First-principles data

Calculations on a bilayer of GaSe-type Ga2SeTe (Se-Ga-Ga-Te from the bottom) on GaSe-type Ga2SeTe (Te-Ga-Ga-Se from the bottom) in AbbA AbbA stacking (sites lettered from the bottom, anions in capitals) with HSE06-D3(BJ) on r2SCAN+rVV10 geometries (remark: not checked against measurements; sensitive to the layer spacing, which this method didn't relax) yield a relative stacking energy (AbbA BccB set to zero) of 123.73 meV per unit cell.
Calculations on a bilayer of GaSe-type Ga2SSe (Se-Ga-Ga-S from the bottom) on GaS in AbbA AbbA stacking (sites lettered from the bottom, anions in capitals, strained to a common lattice) with r2SCAN+rVV10 (remark: not checked against measurements) yield a relative stacking energy (AbbA BccB set to zero) of 60.13 meV per unit cell, an interlayer gap Δz between the interfacial atomic planes of 3.885 Å and a potential step ΔV (upper minus lower vacuum) of -231.4 mV.
With HSE06-D3(BJ) on r2SCAN+rVV10 geometries, we obtain for parallel bilayer GaS at the midpoint of the sliding path from AbbA BccB to AbbA CaaC (at -4% biaxial strain, sites lettered from the bottom, anions in capitals) (remark: not checked against measurements; sensitive to the layer spacing, which this method didn't relax) a relative stacking energy (AbbA BccB set to zero) of 15.44 meV per unit cell.